r2SCAN+U run on Rb5Ti2F12 (No. 1) finished: μ_0M = 0.032 T
r2SCAN run on Cr3Ni5 (No. 65) finished: μ_0M = 0.56 T, spin polarization ratio at the Fermi level = 32 %
r2SCAN run on ZrCo4Ge6 (No. 121) finished: μ_0M = 0.088 T, spin polarization ratio at the Fermi level = 14 %
r2SCAN+U run on Li2CaNpCl8 (No. 2) finished: μ_0M = 0.11 T